Relaxed structures from a DFT study of P on B's site at the B core of the 30° Shockley partial in BAs (F-43m)

They can include metastable forms and reference structures, such as a clean host or a free molecule. Learned potentials proposed many of the starting structures, and made any amorphous part.

The defect in the dipole's cell (As288B287P, charge +2), relaxed in r2SCAN:
576
Lattice="18.0959 -16.6167 0.8433 17.1672 16.6167 -0.6945 0 0 13.5337" pbc="T T T"
As 10.554 7.942 -0.269
B 12.53 8.623 -0.168
B 24.257 8.638 -0.21
B 14.578 3.102 -0.057
As 14.528 5.173 -0.114
As 20.396 5.178 -0.092
B 16.483 5.863 -0.092
B 22.334 5.876 -0.137
As 16.468 7.934 -0.104
As 22.317 7.937 -0.146
B 18.422 8.623 -0.099
As 12.56 10.706 -0.148
As 18.43 10.694 -0.076
B 14.533 11.393 -0.084
B 20.381 11.382 -0.095
As 18.506 2.413 -0.02
B 20.44 3.111 -0.047
As 14.591 13.466 -0.016
As 20.408 13.453 -0.039
B 16.561 14.172 0.008
As 16.66 -0.353 0.087
B 12.799 0.331 0.077
B 18.588 0.342 0.065
B 22.637 -2.403 0.217
As 10.906 -0.388 0.152
B 10.94 -2.472 0.256
B 9.052 -5.303 0.402
As 9.054 -3.283 0.398
As 26.467 -3.092 0.373
As 7.091 -5.936 0.5
B 26.668 -5.182 0.463
B 5.18 -2.474 0.609
As 5.23 -0.372 0.743
P 28.683 -2.361 0.772
B 3.347 0.353 0.829
As 34.785 -0.351 0.974
B 32.869 0.36 1.022
As 3.55 2.435 1.008
B 5.555 3.11 1.083
As 28.868 -0.08 1.191
As 5.595 5.188 1.157
B 29.117 3.195 1.302
As 29.14 5.246 1.326
B 7.582 5.85 1.319
B 25.248 5.915 1.446
B 9.567 8.651 1.388
As 9.649 2.363 1.499
As 27.17 2.557 1.494
As 11.565 5.166 1.494
As 23.318 5.197 1.542
As 13.521 7.937 1.54
As 25.238 7.963 1.452
As 21.429 2.423 1.645
B 11.608 3.088 1.564
B 23.354 3.13 1.583
As 17.47 5.173 1.61
B 13.53 5.86 1.557
B 19.416 5.864 1.599
As 19.397 7.931 1.588
B 15.485 8.625 1.583
B 21.343 8.62 1.558
As 15.503 10.7 1.611
As 21.344 10.682 1.577
B 17.464 11.393 1.627
As 8.096 -0.565 1.747
As 25.381 -0.284 1.748
B 21.525 0.352 1.728
As 15.574 2.41 1.661
B 17.518 3.103 1.659
As 17.508 13.466 1.69
B 19.464 14.164 1.679
B 17.758 -13.47 1.846
As 13.747 -0.362 1.803
As 19.594 -0.348 1.759
B 9.906 0.312 1.81
B 15.676 0.34 1.769
As 15.799 -14.164 1.856
As 17.8 -11.398 1.908
B 19.763 -10.712 1.924
As 19.777 -8.637 1.949
B 15.866 -7.943 1.946
As 15.849 -5.876 1.934
B 17.794 -5.184 1.922
As 17.746 -3.114 1.872
B 13.837 -2.433 1.886
B 19.689 -2.419 1.869
B 13.917 -10.694 1.96
As 13.92 -8.632 1.977
B 21.741 -7.952 1.991
As 21.727 -5.874 1.973
B 11.945 -5.211 1.991
B 23.691 -5.176 2.037
As 11.913 -3.144 1.95
As 23.63 -3.096 1.967
B 25.582 -2.348 2.038
As 25.692 -8.667 2.139
B 10.022 -7.979 2.08
As 10.015 -5.93 2.086
B 8.071 -2.571 2.08
As 27.671 -5.863 2.214
B 6.119 -5.254 2.215
B 27.124 0.608 2.215
As 6.132 -3.202 2.252
B 29.67 -5.231 2.381
B 6.349 0.316 2.412
B 31.768 -2.422 2.54
As 2.39 -0.36 2.504
As 29.814 -3.171 2.618
B 0.473 0.354 2.554
As 31.925 -0.339 2.707
B 30.056 0.384 2.829
As 6.557 2.384 2.768
As 30.09 2.487 2.945
B 28.167 5.927 3.04
B 8.579 3.025 3.094
As 8.578 5.134 3.057
As 26.203 5.302 3.137
As 10.554 7.945 3.118
B 26.199 3.299 3.155
B 10.554 5.847 3.15
B 22.341 5.875 3.246
As 22.321 7.937 3.237
B 12.53 8.621 3.218
B 24.265 8.628 3.173
As 12.62 2.399 3.305
As 24.318 2.465 3.281
B 14.573 3.1 3.328
B 20.447 3.109 3.336
As 14.526 5.172 3.27
As 20.401 5.177 3.29
B 16.481 5.862 3.292
As 16.467 7.934 3.279
B 18.422 8.624 3.284
As 12.557 10.704 3.256
As 18.433 10.696 3.307
B 14.531 11.395 3.306
B 20.386 11.385 3.287
As 20.422 13.458 3.341
B 18.61 0.343 3.445
B 24.351 0.373 3.396
As 18.512 2.414 3.362
As 14.594 13.472 3.398
B 16.56 14.174 3.402
As 18.708 -14.173 3.527
As 16.678 -0.352 3.466
As 22.466 -0.333 3.459
B 12.741 0.331 3.481
B 14.862 -13.454 3.579
B 20.683 -13.476 3.551
As 14.885 -11.386 3.632
As 20.734 -11.403 3.617
B 16.835 -10.703 3.611
As 16.842 -8.633 3.633
B 18.796 -7.945 3.637
As 18.779 -5.874 3.624
B 14.868 -5.189 3.626
B 20.733 -5.185 3.645
As 14.825 -3.121 3.579
As 20.682 -3.113 3.588
B 10.926 -2.46 3.644
B 16.759 -2.422 3.552
B 22.625 -2.402 3.617
As 10.809 -0.395 3.556
B 22.711 -10.725 3.679
As 11.004 -8.646 3.747
As 22.73 -8.641 3.7
B 12.944 -7.949 3.682
As 12.93 -5.888 3.671
B 24.705 -7.955 3.795
As 24.706 -5.858 3.762
B 9.028 -5.238 3.792
As 9.015 -3.172 3.79
As 26.697 -3.039 3.798
As 7.089 -5.933 3.884
B 26.683 -5.143 3.854
B 5.209 -2.478 3.989
B 27.217 0.578 4.021
As 5.345 -0.392 4.101
B 28.725 -2.372 4.176
B 3.418 0.343 4.184
As 34.762 -0.351 4.386
As 28.981 -0.299 4.439
B 32.841 0.36 4.444
As 3.563 2.429 4.383
B 5.561 3.104 4.455
As 5.6 5.186 4.535
As 27.21 2.528 4.73
B 29.131 3.205 4.66
As 29.145 5.249 4.702
B 7.583 5.851 4.7
B 9.565 8.657 4.774
As 9.622 2.353 4.888
B 11.595 3.079 4.949
As 11.559 5.161 4.88
As 23.316 5.199 4.935
B 13.527 5.855 4.941
B 25.246 5.92 4.861
As 13.52 7.933 4.925
As 25.237 7.966 4.856
B 21.342 8.619 4.941
As 25.515 -0.274 5.015
As 15.577 2.411 5.041
As 21.425 2.424 5.039
B 17.519 3.104 5.04
B 23.348 3.133 4.977
As 17.471 5.173 4.992
B 19.416 5.864 4.981
As 19.397 7.93 4.97
B 15.486 8.623 4.966
As 15.505 10.697 4.994
As 21.341 10.679 4.962
B 17.467 11.391 5.009
B 15.687 0.341 5.139
B 21.506 0.353 5.138
As 17.515 13.464 5.073
B 19.472 14.163 5.058
B 17.754 -13.469 5.237
As 13.764 -0.362 5.167
As 19.583 -0.348 5.163
B 9.798 0.299 5.247
As 15.794 -14.165 5.252
As 17.799 -11.397 5.294
B 13.919 -10.69 5.341
B 19.762 -10.709 5.31
As 19.778 -8.634 5.333
B 15.867 -7.942 5.33
As 15.848 -5.875 5.319
B 17.794 -5.184 5.307
As 11.917 -3.145 5.326
As 17.745 -3.114 5.258
As 23.672 -3.081 5.34
B 13.841 -2.433 5.263
B 19.686 -2.419 5.257
As 13.921 -8.63 5.361
B 21.744 -7.947 5.375
As 21.736 -5.867 5.355
B 11.947 -5.211 5.369
B 23.702 -5.165 5.415
B 25.638 -2.338 5.379
As 25.694 -8.665 5.521
B 10.022 -7.98 5.453
As 10.017 -5.932 5.45
B 8.045 -2.564 5.547
As 27.674 -5.858 5.595
B 6.114 -5.26 5.603
As 6.118 -3.211 5.651
B 29.656 -5.191 5.769
As 29.704 -3.104 5.869
B 31.7 -2.425 5.927
As 8.036 -0.56 5.913
As 2.421 -0.36 5.865
B 6.235 0.334 5.852
B 0.505 0.354 5.92
As 31.813 -0.335 6.117
B 29.864 0.393 6.214
As 6.531 2.396 6.162
As 30.036 2.475 6.326
As 8.574 5.137 6.442
B 28.172 5.915 6.423
B 8.568 3.031 6.481
B 26.263 3.124 6.519
As 26.239 5.207 6.513
B 10.552 5.848 6.534
As 10.554 7.945 6.498
B 22.334 5.877 6.63
As 22.317 7.938 6.621
B 12.529 8.628 6.597
B 24.257 8.639 6.558
As 12.551 10.712 6.618
B 24.503 0.387 6.74
As 12.629 2.4 6.684
As 18.505 2.414 6.746
As 24.343 2.446 6.655
B 14.578 3.102 6.709
B 20.439 3.111 6.72
As 14.529 5.173 6.652
As 20.396 5.179 6.675
B 16.483 5.862 6.675
As 16.468 7.933 6.662
B 18.422 8.623 6.667
As 18.431 10.693 6.691
B 14.527 11.397 6.682
B 20.381 11.382 6.672
As 20.409 13.453 6.728
As 22.551 -0.334 6.818
B 12.799 0.331 6.843
B 18.588 0.343 6.832
As 14.583 13.473 6.752
B 16.556 14.171 6.777
As 18.719 -14.173 6.907
B 20.692 -13.478 6.929
B 16.753 -2.423 6.936
As 10.906 -0.388 6.919
As 16.66 -0.352 6.853
B 14.83 -13.465 6.966
As 14.874 -11.394 7.016
As 20.738 -11.404 6.997
B 16.829 -10.706 6.995
As 16.841 -8.635 7.017
B 18.796 -7.945 7.02
As 18.783 -5.873 7.006
B 14.863 -5.189 7.01
B 20.738 -5.181 7.026
As 14.819 -3.121 6.964
As 20.695 -3.108 6.966
B 10.94 -2.472 7.023
B 22.648 -2.404 6.985
B 22.714 -10.727 7.06
As 10.997 -8.646 7.131
As 22.732 -8.642 7.081
B 12.941 -7.951 7.065
As 12.924 -5.888 7.056
As 24.706 -5.856 7.142
B 24.705 -7.954 7.177
B 9.052 -5.302 7.169
B 26.678 -5.131 7.233
As 9.054 -3.283 7.165
As 26.682 -3.018 7.18
As 7.09 -5.936 7.267
B 5.18 -2.474 7.376
B 28.698 -2.364 7.541
As 5.23 -0.372 7.51
B 3.348 0.353 7.596
As 34.781 -0.352 7.741
B 32.865 0.359 7.789
As 3.55 2.435 7.775
B 5.555 3.111 7.85
As 28.852 -0.288 7.928
As 5.595 5.189 7.923
B 29.112 3.19 8.067
As 29.139 5.239 8.093
B 7.581 5.852 8.085
B 25.248 5.915 8.213
As 25.238 7.963 8.22
B 9.565 8.655 8.153
As 9.649 2.362 8.265
As 27.179 2.528 8.258
B 11.608 3.088 8.33
B 23.353 3.132 8.349
As 11.565 5.166 8.26
As 23.318 5.197 8.308
B 13.53 5.859 8.323
As 13.521 7.935 8.302
B 15.485 8.625 8.349
B 21.343 8.621 8.325
As 21.344 10.682 8.344
As 15.574 2.411 8.428
As 21.429 2.424 8.412
B 17.517 3.104 8.426
As 17.47 5.173 8.377
B 19.416 5.864 8.366
As 19.397 7.931 8.355
As 15.503 10.699 8.372
B 17.464 11.392 8.393
B 19.465 14.163 8.446
As 8.096 -0.565 8.514
As 19.594 -0.348 8.525
As 25.392 -0.288 8.515
B 15.676 0.341 8.536
B 21.524 0.353 8.491
As 17.51 13.466 8.453
As 15.798 -14.167 8.624
B 17.755 -13.47 8.613
As 17.746 -3.114 8.637
B 19.689 -2.419 8.631
As 13.747 -0.362 8.57
B 9.906 0.311 8.576
As 17.8 -11.399 8.674
B 13.914 -10.695 8.727
B 19.762 -10.712 8.691
As 13.919 -8.633 8.744
As 19.778 -8.637 8.715
B 15.865 -7.943 8.713
As 15.848 -5.876 8.7
As 21.732 -5.872 8.737
B 17.794 -5.184 8.687
As 11.913 -3.144 8.717
As 23.657 -3.094 8.724
B 13.837 -2.433 8.652
B 10.022 -7.978 8.847
B 21.742 -7.95 8.757
B 11.945 -5.21 8.758
B 23.694 -5.173 8.796
B 8.071 -2.571 8.847
B 25.607 -2.351 8.771
As 25.693 -8.665 8.903
As 10.015 -5.93 8.854
B 27.162 0.574 8.94
As 27.675 -5.861 8.966
B 6.119 -5.254 8.982
As 6.132 -3.202 9.019
B 29.661 -5.2 9.137
As 29.714 -3.117 9.194
B 6.349 0.316 9.178
B 31.717 -2.434 9.291
As 2.39 -0.36 9.27
B 0.473 0.353 9.318
As 31.909 -0.35 9.464
B 30.032 0.355 9.544
As 6.557 2.384 9.534
As 30.083 2.46 9.696
As 8.578 5.133 9.822
B 28.166 5.926 9.804
B 8.579 3.025 9.86
B 26.203 3.29 9.908
As 26.205 5.294 9.901
B 10.554 5.846 9.916
As 10.553 7.942 9.879
B 24.265 8.628 9.94
As 24.32 2.464 10.044
As 14.525 5.172 10.037
B 22.34 5.875 10.012
As 16.467 7.934 10.045
As 22.321 7.937 10.004
B 12.53 8.618 9.98
As 12.557 10.699 9.985
B 24.348 0.376 10.147
As 12.619 2.399 10.071
As 18.512 2.414 10.128
B 14.572 3.1 10.095
B 20.446 3.109 10.102
As 20.401 5.177 10.057
B 16.481 5.862 10.059
B 18.422 8.624 10.051
As 18.433 10.695 10.073
B 14.529 11.393 10.068
B 20.386 11.385 10.054
As 14.591 13.47 10.124
As 20.422 13.458 10.107
As 16.678 -0.352 10.233
As 22.465 -0.333 10.221
B 12.741 0.331 10.248
B 18.61 0.344 10.21
B 16.558 14.172 10.163
As 18.708 -14.173 10.292
B 14.852 -13.46 10.342
B 20.683 -13.476 10.317
As 14.825 -3.122 10.346
As 20.679 -3.114 10.349
B 16.759 -2.422 10.317
As 10.809 -0.395 10.323
As 14.882 -11.391 10.397
As 20.734 -11.404 10.383
B 16.832 -10.705 10.377
B 22.711 -10.726 10.445
As 16.841 -8.634 10.4
B 12.944 -7.949 10.448
B 18.795 -7.946 10.402
As 12.93 -5.888 10.438
As 18.778 -5.875 10.389
B 14.868 -5.189 10.392
B 20.732 -5.185 10.407
B 10.926 -2.46 10.411
B 22.621 -2.402 10.36
As 11.003 -8.647 10.513
As 22.73 -8.643 10.465
As 24.704 -5.861 10.521
As 26.688 -3.041 10.541
B 24.704 -7.957 10.56
B 9.028 -5.238 10.559
B 26.68 -5.145 10.606
As 9.015 -3.172 10.557
As 7.089 -5.933 10.651
B 5.209 -2.478 10.757
B 27.219 0.568 10.764
B 28.716 -2.382 10.863
As 5.345 -0.392 10.868
B 3.418 0.343 10.95
As 34.759 -0.352 11.148
As 3.563 2.429 11.149
As 28.979 -0.311 11.179
B 32.838 0.358 11.194
B 5.561 3.103 11.222
As 5.599 5.184 11.301
B 29.13 3.2 11.408
As 27.209 2.519 11.486
As 29.144 5.246 11.463
B 7.583 5.847 11.467
B 9.564 8.646 11.539
As 11.559 5.16 11.646
B 25.246 5.918 11.623
As 25.238 7.965 11.622
As 9.622 2.353 11.655
B 11.595 3.078 11.716
B 23.348 3.133 11.739
As 23.316 5.199 11.701
B 13.527 5.856 11.709
B 19.416 5.864 11.748
As 13.52 7.934 11.689
As 19.396 7.93 11.737
B 15.485 8.622 11.733
B 21.341 8.619 11.708
As 21.34 10.679 11.729
As 25.506 -0.268 11.769
As 15.577 2.411 11.808
As 21.425 2.424 11.804
B 17.519 3.104 11.807
As 17.47 5.173 11.759
As 15.505 10.697 11.756
B 17.467 11.391 11.775
As 17.514 13.464 11.834
B 19.471 14.163 11.824
As 13.764 -0.362 11.934
As 19.582 -0.348 11.929
B 15.687 0.34 11.906
B 21.505 0.352 11.9
As 15.793 -14.167 12.011
B 17.753 -13.47 12.002
As 17.744 -3.114 12.023
B 13.841 -2.433 12.03
B 19.685 -2.419 12.02
B 9.798 0.299 12.014
As 17.798 -11.399 12.059
B 13.918 -10.692 12.105
B 19.761 -10.711 12.076
As 13.921 -8.631 12.127
As 19.776 -8.636 12.099
B 21.742 -7.951 12.14
B 15.866 -7.942 12.096
As 15.848 -5.876 12.085
As 21.728 -5.872 12.119
B 11.947 -5.211 12.136
B 17.793 -5.184 12.072
As 11.917 -3.145 12.093
As 23.635 -3.091 12.093
B 25.587 -2.334 12.087
B 10.022 -7.98 12.219
As 10.017 -5.933 12.217
B 23.693 -5.174 12.172
As 25.691 -8.671 12.285
As 27.666 -5.871 12.344
B 8.045 -2.564 12.314
B 6.114 -5.26 12.37
As 6.118 -3.211 12.418
As 29.786 -3.178 12.446
B 29.66 -5.244 12.521
As 2.421 -0.36 12.631
B 6.235 0.334 12.619
B 31.736 -2.425 12.678
As 8.036 -0.561 12.679
B 0.504 0.354 12.683
As 31.824 -0.333 12.877
B 29.883 0.406 12.938
As 6.531 2.396 12.93
As 30.043 2.493 13.078
B 8.569 3.03 13.248
As 8.573 5.136 13.209
B 28.173 5.913 13.185
B 26.261 3.123 13.276
As 26.239 5.207 13.277
B 10.553 5.846 13.301
As 24.341 2.446 13.42
B 24.498 0.386 13.499
As 12.629 2.4 13.451
As 22.546 -0.334 13.583
As 18.718 -14.173 13.671
B 14.838 -13.461 13.728
B 20.691 -13.479 13.695
As 14.819 -3.121 13.731
As 20.686 -3.109 13.733
B 16.754 -2.423 13.703
As 14.876 -11.39 13.781
As 20.737 -11.406 13.764
B 16.83 -10.706 13.761
B 22.713 -10.731 13.827
As 16.841 -8.634 13.783
As 22.726 -8.647 13.848
B 12.941 -7.952 13.832
B 18.796 -7.946 13.787
As 12.924 -5.889 13.822
As 18.781 -5.874 13.773
B 14.864 -5.19 13.777
B 20.737 -5.183 13.792
As 10.998 -8.647 13.897
B 24.702 -7.969 13.944
As 24.68 -5.875 13.907
